Simulation summary

Formula, Symmetry, System, Theory, Remark, Result
Cr(C2O4)(H2O)4⁺ (aq), -, "octahedral, quartet, ligand bound by 2 carboxyl O; ligand, in any protonation state: oxalate", B3LYP-D4/C-PCM with no outer waters, -, highest harmonic vibrational frequency 3796 1/cm
"dried amorphous SiO2, with strained, exposed Si and 1.4 free OH per nm²", -, "N atom (in C3H8N; bonded to 2 C, and to Si of the surface; accepting an H bond from O) of reacted Hf(NEtMe)4 (split into C6H16HfN2 (on O and Si) and 2 × C3H8N (on Si)), coverage 0.69 per nm²", r2SCAN+rVV10, "one small patch, and a learned potential made the glass; the surface is metastable, as it has a lower form; other products may be lower", bond length d(N-C) 1.47 Å; N–Si(surf) bond length 1.75 Å; H···acceptor distance of the hydrogen bond accepted from O 1.76 Å; height h above the top non-H atom of the adsorbate-free slab -0.2 Å
a free-standing (111) film of 5 cation layers cut from polar orthorhombic (Pca21) ZrO2, -, "polar axis c, at -3% biaxial strain, with 1 × (OH⁻ added on the positive face and H⁺ added on the negative face) per 43 Å² cell", r2SCAN+rVV10, not checked against measurements; sensitive to the arrangement of H; the k-mesh can miss a band edge, ionisation energy of the positively polarised face 6.49 eV; IP on the negative side of the polarization 6.57 eV; depth of the conduction band minimum below the vacuum level of the positive polar face 2.20 eV; χ (P⁻ surface) 2.28 eV; theoretical bandgap energy (counting any surface states) 4.3 eV
the gas-phase reaction Ca(iPr-amd)2 + H2O → Ca(OH)(iPr-amd) + HiPr-amd, -, "iPr-amd: N,N'-diisopropylacetamidinato", transition-state theory on ωB97M-V//PBE0-D3(BJ), not checked against measurements; the saddle lies below the separated products; the reactants first form a complex; the barrier from the reactants' complex may be much higher, "lg(k′/s⁻¹) at 200 °C and 100 Pa coreactant partial pressure, pseudo-first-order 5.2; lg(k′/s⁻¹) at 300 °C and 100 Pa coreactant partial pressure, pseudo-first-order 6.0; lg(k′/s⁻¹) at 400 °C and 100 Pa coreactant partial pressure, pseudo-first-order 6.4"
InGaZnO4 in a low-density amorphous state at 5.53 g/cm³, -, "O atom (bonded to 1 In, 1 Ga and 1 Zn; 3.60 Å from the defect) at an O vacancy holding two H (charge +2; as one H on metal and a hydroxyl; the missing O was bonded to 1 Ga and 2 Zn; nearest metals Ga at 2.1 Å, Zn at 2.2 Å, Zn at 2.5 Å, Zn at 3.3 Å and Ga at 3.9 Å)", r2SCAN meta-GGA, "not checked against measurements; a learned potential made the glass; without the cell's charged background, about 0.2 eV higher per unit of positive charge; with the core hole its sign may differ", "initial-state O 1s core-level shift (CLS) from the mean O binding energy in the defect-free film 0.15 eV; initial-state contribution to the O 1s binding energy shift, referenced to the same atom with no defect present 0.06 eV"
amorphous oxide with a metal composition of In:Ga:Zn = 2:1:1, -, "In atom (bonded to 5 O; 2.53 Å from the defect) at an O vacancy holding one H (charge -1; as H on metal; the missing O was bonded to 2 In and 2 Zn; nearest metals Zn at 1.5 Å, In at 2.1 Å, In at 2.2 Å, Zn at 2.4 Å and In at 3.4 Å)", HSE06 on r2SCAN geometries, "such values missed their lab check, which had only other elements; a learned potential made the glass; it may ionize in a larger cell; metals trap two of the electrons, and in HSE06 such forms are almost never as stable as charge +1", C_Q (e²qQ/h) of ¹¹⁵In -210 MHz
the gas-phase reaction NbPhCl4 → NbCl4 + Ph, -, -, a collision-limit estimate on ωB97M(2)//PBE0-D3(BJ), not checked against measurements, upper bound on log10(k∞/s⁻¹) at 200 °C -4.2; upper bound on log10(k∞/s⁻¹) at 300 °C -0.1; upper bound on log10(k∞/s⁻¹) at 400 °C 2.7
amorphous In-Ga oxide (In:Ga = 3:1), -, H on metal at an O vacancy holding two H (charge 0), r2SCAN meta-GGA, "such values missed their lab check, which had only other elements; a learned potential made the glass", "avg. absolute ²H QCC (C_Q, 8 sites) 0.069 MHz; min abs(C_Q) for ²H over 8 sites 0.037 MHz; magnitude of the ²H NQCC C_Q, highest of 8 sites 0.106 MHz; standard deviation (1σ) of the magnitude of the ²H quadrupolar coupling constant C_Q over 8 sites 0.025 MHz"
monoclinic hafnium(IV) oxide, "P21/c, monoclinic", "substitutional vanadium on the hafnium site, μ_tot(q = 0) = 1 μB, μ_tot(q = -1) = 2 μB", HSE06 hybrid DFT, "the host also self-traps holes; such barriers missed their lab check, and real ones can be far lower", Marcus activation energy for hole capture by the defect in charge state -1 0.40 eV
reaction Rh(acac)(cod)* → Rh(CH3C(O)CHC(CH2)O)(cod)* + H* on Rh(111) precovered with 2.5 CH3 per nm², -, "1.57 nm² cell, acac: acetylacetonate, cod: 1,5-cyclooctadiene", harmonic transition-state theory on rev-vdW-DF2, "this method missed its lab check on clean surfaces' barriers; the search may have missed a lower arrangement of the layer; any barrier to entering the layer is left out; may be too fast, as any rise to the separated fragments isn't counted", "log10 of the reactive uptake coefficient at 300 °C, excluding site blocking by the layer 0.0"
Σ55 (9-52)[11-2] symmetric tilt grain boundary in bcc Nb, -, -, RPBE, the same calculation in r2SCAN missed its lab check, σGB (grain boundary energy) 1.204 J/m^2
otherwise H-covered 4H-SiC(0001) with bilayer steps, -, "reaction H(g) + CH3* → CH2* + H2(g) (abstraction by a radical) at a surface C atom at a step's edge, a neighbouring C bears H, 2.62 nm² cell", ωB97M-V//r2SCAN+rVV10, not checked against measurements, "energy of adsorption before reaction, with negative values for bound states 0.06 eV; ΔE_rxn from the separated reactants to the separated products -0.35 eV; E_rxn with the gaseous product still adsorbed, relative to the separated reactants -0.38 eV; desorption energy of the gaseous product 0.04 eV"